First-principles data

compound  system  functional  remark  result
HCHO* → CH2* + O* on the Si-terminated NbSi2(10-12) surface  -  harmonic transition-state theory on optB88-vdW//rev-vdW-DF2  the same calculation in rev-vdW-DF2 missed its lab check on barriers; the surface itself rearranges  log10 of the rate constant of the forward reaction in s⁻¹ at 200 °C 4.8; log10 of the rate constant of the forward reaction in s⁻¹ at 300 °C 6.3; log10 of the rate constant of the forward reaction in s⁻¹ at 400 °C 7.4; log10 of the reverse rate coefficient in s⁻¹ per surface site at 300 °C, for unit coverages of the reacting species -7.0; log₁₀ of the surface reaction probability per collision from the gas phase at 300 °C 0.0
H-transfer step from adsorbed SiH2Cl to the Mo(321) surface, SiH2Cl* → SiHCl* + H*  -  harmonic transition-state theory on rev-vdW-DF2  this method missed its lab check on barriers  log10 of the rate constant of the forward reaction in s⁻¹ at 200 °C 12.6; log10 of the rate constant of the forward reaction in s⁻¹ at 300 °C 12.7; log10 of the rate constant of the forward reaction in s⁻¹ at 400 °C 12.9; log10 of the reverse rate coefficient in s⁻¹ per surface site at 300 °C, for unit coverages of the reacting species 8.8
CH3CH(CH2)CH3 ligand detachment from Sc(CH3CH(CH2)CH3)I2* to give ScI2* and CH3CH(CH2)CH3* on the Al/Sc termination of Al3Sc(111)  -  harmonic transition-state theory on rev-vdW-DF2  this method missed its lab check on barriers; the saddle is mainly another motion than the bond's breaking  log10 of the rate constant of the forward reaction in s⁻¹ at 200 °C 5.5; log10 of the rate constant of the forward reaction in s⁻¹ at 300 °C 6.7; log10 of the rate constant of the forward reaction in s⁻¹ at 400 °C 7.5; log10 of the reverse rate coefficient in s⁻¹ per surface site at 300 °C, for unit coverages of the reacting species 9.1
W(CH3)2(CH)* dissociation into W(CH3)2* and CH* on W(110)  -  harmonic transition-state theory on optB88-vdW//rev-vdW-DF2  the same calculation in rev-vdW-DF2 missed its lab check on barriers; the saddle has no imaginary mode on a rigid slab; the barrier may be too low, as DFT didn't follow the whole path  log10 of the rate constant of the forward reaction in s⁻¹ at 200 °C 7.9; log10 of the rate constant of the forward reaction in s⁻¹ at 300 °C 8.7; log10 of the rate constant of the forward reaction in s⁻¹ at 400 °C 9.2; log10 of the reverse rate coefficient in s⁻¹ per surface site at 300 °C, for unit coverages of the reacting species 5.8
reaction Ni(CH2CHCH2)(Cp)* → Ni(cyclo[CCHCHCHCH])(CH2CHCH2)* + H* on Si-terminated NiSi2(111) precovered with 5.2 I per nm²  1.15 nm² of surface per periodic cell  harmonic transition-state theory on RPBE//rev-vdW-DF2  the surface itself rearranges; DFT didn't follow the whole path; may be too fast, as any rise to the separated fragments isn't counted; the reactant is unbound in this method, so this means little  log10 of the rate constant of the forward reaction in s⁻¹ at 200 °C -20.7; log10 of the rate constant of the forward reaction in s⁻¹ at 300 °C -15.0; log10 of the rate constant of the forward reaction in s⁻¹ at 400 °C -10.9
reaction acac* → CH3C(O)CC(CH3)O* + H* on Ru/Si-terminated CsCl-type RuSi(110)  acac: acetylacetonate  harmonic transition-state theory on rev-vdW-DF2  this method missed its lab check on barriers  log10 of the rate constant of the forward reaction in s⁻¹ at 200 °C 8.5; log10 of the rate constant of the forward reaction in s⁻¹ at 300 °C 9.5; log10 of the rate constant of the forward reaction in s⁻¹ at 400 °C 10.1; log10 of the reverse rate coefficient in s⁻¹ per surface site at 300 °C, for unit coverages of the reacting species 7.4
the reaction CH3NC(CH3)NCHO* + O* → CH3NC(CH3)NCO* + OH* on Cu(111)  -  harmonic transition-state theory on optB88-vdW//rev-vdW-DF2  the same calculation in rev-vdW-DF2 missed its lab check on barriers  200 °C forward rate constant per site at unit coverages, log10(k/s⁻¹) 0.0; 300 °C forward rate constant per site at unit coverages, log10(k/s⁻¹) 2.3; 400 °C forward rate constant per site at unit coverages, log10(k/s⁻¹) 3.9; log10 of the reverse rate coefficient in s⁻¹ per surface site at 300 °C, for unit coverages of the reacting species 2.9
dissociation of adsorbed SiHF3 into adsorbed SiF3 and H on Ni/Si-terminated NiSi(010) (b < a < c setting)  -  harmonic transition-state theory on rev-vdW-DF2  this method missed its lab check on barriers  log10 of the rate constant of the forward reaction in s⁻¹ at 200 °C 13.0; log10 of the rate constant of the forward reaction in s⁻¹ at 300 °C 13.1; log10 of the rate constant of the forward reaction in s⁻¹ at 400 °C 13.1; log10 of the reverse rate coefficient in s⁻¹ per surface site at 300 °C, for unit coverages of the reacting species 7.2; log₁₀ of the surface reaction probability per collision from the gas phase at 300 °C -0.1